DFT results

ZnBe₃Se₄ in P4̄3m, under an applied pressure of 7.5 GPa by PET-OMat-S (machine-learned potential) (remark: without LO-TO splitting) => top zone-centre optical mode 597 cm-1
V₂SiMoC₄ in P3m1, (0001)-plane biaxial strain: -1.5% by PBEsol (remark: without LO-TO splitting) => top zone-centre optical mode 771 cm-1
ZrSnF₆ in R3̄ by r²SCAN+D3(BJ) (remark: without LO-TO splitting) => top zone-centre optical mode 608 cm-1
BiSrK in F4̄3m by PBEsol (remark: without LO-TO splitting) => top zone-centre optical mode 124 cm-1
Zr4GaZnC2 in P-6m2 by HSE06 (remark: without LO-TO splitting) => top zone-centre optical mode 577 cm-1
SrO₄Br₂ in Ccce by HSE06+D3 (remark: without LO-TO splitting) => top zone-centre optical mode 787 cm-1
hexagonal WC in P-6m2, +3% biaxial strain in the (11-20) plane by HSE06 (remark: without LO-TO splitting) => top zone-centre optical mode 614 cm-1
Ba₃SiO in Imma, under an applied pressure of 3 GPa by r2SCAN (remark: without LO-TO splitting) => top zone-centre optical mode 341 cm-1
Ag₂LiSbS₄ in I4̄ by HSE06 (remark: without LO-TO splitting) => top zone-centre optical mode 367 cm-1
SnCu₂Ag in Ama2 by PET-MAD-S 1.6 (machine-learned potential) (remark: without LO-TO splitting) => top zone-centre optical mode 193 cm-1
GaAl3PAs3 in Cm by r²SCAN+D3(BJ) (remark: without LO-TO splitting) => top zone-centre optical mode 426 cm-1
chalcopyrite silver aluminum selenide by B1WC (remark: without LO-TO splitting) => top zone-centre optical mode 365 cm-1
ordered Mo₁.₅W₀.₅N in Pmm2, uniaxial strain ∥ [001]: +1% by PET-OMat-S (machine-learned potential) (remark: without LO-TO splitting) => top zone-centre optical mode 564 cm-1
In₂HgSeTe₃ in P1 by r2SCAN (remark: without LO-TO splitting) => top zone-centre optical mode 194 cm-1
Au₄CaBaSi₄ in Cmmm by HSE06 (remark: without LO-TO splitting) => top zone-centre optical mode 398 cm-1
Co₂SbAsS₂ in P2₁, uniaxial strain ∥ [001]: +3% by HSE06 (remark: without LO-TO splitting) => top zone-centre optical mode 394 cm-1
AgAlS2 in P3m1, +0.5% biaxial strain in the (10-10) plane by r2SCAN (remark: without LO-TO splitting) => top zone-centre optical mode 442 cm-1
MoCs₂OF₅ in I4mm by PBEsol0 (remark: without LO-TO splitting) => top zone-centre optical mode 998 cm-1
WAlYS₆ in P312 by PET-MAD-S 1.6 (machine-learned potential) (remark: without LO-TO splitting) => top zone-centre optical mode 419 cm-1
PbNaSeCl in R3m by PET-OMat-S (machine-learned potential) (remark: without LO-TO splitting) => top zone-centre optical mode 172 cm-1
SnSrS₂ in P4/mmm by r2SCAN (remark: without LO-TO splitting) => top zone-centre optical mode 234 cm-1
Pd₄CdSc in F4̄3m by MACE-MPA-0 (machine-learned potential) (remark: without LO-TO splitting) => top zone-centre optical mode 278 cm-1
InAl₂Rh in I4̄m2 by MACE-MPA-0 (machine-learned potential) (remark: without LO-TO splitting) => top zone-centre optical mode 271 cm-1
CrB-type VB in Cmcm, -2.4% uniaxial strain along [010], other dimensions held by HSE06 (remark: without LO-TO splitting) => top zone-centre optical mode 800 cm-1